{"formula": "Cu", "sg": "#225", "case": "substitutional-interstitial Ru-N pair (Ru on the Cu site), 108-site supercell, 1.86 Å apart, sharing 4 host neighbours, N beside 5 Cu", "xc": "DFT (r2SCAN)", "shortest N-Cu distance [Å]": 1.93}
{"formula": "amorphous TiO₂ with 4.1 OH per 100 Å² of surface", "case": "reaction Mo(CO)6 → Mo(CO)5* + CO, 1.46 nm² cell, gas at 10 Pa", "xc": "transition-state theory on HSE06-D3(BJ)//r2SCAN+rVV10", "remark": "r2SCAN+rVV10 missed its lab check on sticking probabilities; one patch of a glass that a learned potential made", "log10 of the net rate per site in s⁻¹, ignoring competing reactions (150 °C)": -6.5, "log10 of the net rate per site in s⁻¹, ignoring competing reactions (250 °C)": -5.3, "log10 of the net rate per site in s⁻¹, ignoring competing reactions (350 °C)": -4.5, "log10 of the net rate per site in s⁻¹, ignoring competing reactions (450 °C)": -3.9}
{"formula": "amorphous phase of In-Ga-Zn-O with 2:1:2 cation stoichiometry", "case": "O atom (bonded to 2 Ga and 1 Zn; 3.35 Å from the defect) at an O vacancy (charge +2; the missing O was bonded to 1 Ga and 3 Zn; nearest metals Ga at 1.8 Å, Zn at 2.0 Å, Zn at 2.2 Å, Zn at 2.7 Å and In at 3.6 Å)", "xc": "HSE06 on r2SCAN geometries", "remark": "such values missed their lab check; a learned potential made the glass", "quadrupole coupling C_Q of ¹⁷O [MHz]": -2.28}
{"formula": "gas-phase dissociation Nb(NMe2)5 → Nb(NMe2)4 + NMe2", "xc": "PBE0-D3(BJ)//ωB97X-D3(BJ)", "remark": "not checked against measurements", "bond dissociation energy at 0 K [eV]": 1.98}
{"formula": "(101)-oriented alpha-cristobalite SiO₂ with a silanol number of 4.9 OH/nm2 (all single silanols)", "case": "reaction O-SiH2I* + NH2 → O-SiHI* + NH3 (hydrogen abstraction by a radical; following O-H* + SiH2I2 → O-SiH2I* + HI; the grafted Si is bonded to one O of the surface), 1.63 nm² cell", "xc": "HSE06-D3(BJ)//r2SCAN+rVV10", "computed gap of the thin slab with its surface states (before the step) [eV]": 6.28, "highest occupied level of the slab (before the step, relative to vacuum) [eV]": -7.59, "lowest unoccupied level of the slab (before the step, relative to vacuum) [eV]": -1.31, "computed gap of the thin slab with its surface states (at the transition state) [eV]": 3.30, "computed gap of the thin slab with its surface states (after the step, with any gaseous product gone) [eV]": 2.74, "highest occupied level of the slab (after the step, with any gaseous product gone, relative to vacuum) [eV]": -6.09}
{"formula": "NiCp2 adsorbed on β-Si3N4(0001) with 6.0 NH2 and 6.0 NH per nm²", "case": "coverage 0.67 per nm², intact", "xc": "r2SCAN+rVV10", "remark": "not checked against measurements", "adsorption energy (negative if bound) [eV]": -0.52}
{"formula": "rock salt Al0.67Sc0.33N with Gd on 12.5% of the cation sites", "case": "stress-free, one quasi-random Al26Sc16Gd6N48 cell", "xc": "r2SCAN+rVV10", "remark": "not checked against measurements", "lattice constant a [Å]": 4.379}
{"formula": "the gas-phase dissociative electron attachment e⁻ + ZnEtBr → ZnEt⁻ + Br", "xc": "r2SCAN-D4//ωB97X-D3(BJ)", "remark": "not checked against measurements", "thermochemical threshold energy at 0 K [eV]": 3.40}
{"formula": "aqueous protolytic equilibrium [Al(HO₂)(H₂O)₅]²⁺ ⇄ [Al(HO₂)(OH)(H₂O)₄]⁺ + H⁺", "case": "ligand, in any protonation state: peroxide", "xc": "DLPNO-CCSD(T)/CBS//B3LYP-D4 plus ωB97M-V/SMD solvation with no outer waters and a literature proton hydration energy", "remark": "the same calculation in ωB97M-V/SMD missed its lab check; the method's mean absolute error on like measurements is 4.4 log units", "pKa at 25 °C": 1.3}
{"formula": "the gas-phase reaction SiH3(OSiMe3) → SiH3 + OSiMe3", "xc": "PBE0-D3(BJ)", "Si-O distance to the leaving ligand in the reactant [Å]": 1.627, "total Wiberg-Mayer bond order to the leaving ligand": 0.80, "relaxed force constant of the bond that breaks [N/m]": 489, "Bader charge on the leaving ligand in the reactant [e]": -0.83, "electronic dissociation energy to unrelaxed fragments [kJ/mol]": 527}
{"formula": "H/Si(111) at 1 ML coverage (one H atop each surface Si)", "case": "band of the symmetric Hf-Cl stretch of Cl bonded to Hf (one mode per cell) at the reacting site after the step Si-H* + HfCl4 → Si-HfCl3* + HCl, 1.2 nm² cell", "xc": "rev-vdW-DF2", "remark": "the product may have lower forms", "mean length of the stretching bonds [Å]": 2.307}
{"formula": "monoclinic HfO₂", "case": "O vacancy defect next to O-site F (VO–FO), on the O site with 4 Hf neighbours at a mean 2.20 Å and the O site with 3 Hf neighbours at a mean 2.08 Å, net spin 0 μB at charge +1 and 1 μB at charge 0", "xc": "HISS", "remark": "this method missed its lab check", "transition level above valence band (+1/0) [eV]": 5.71, "transition level below conduction band (+1/0) [eV]": 0.86}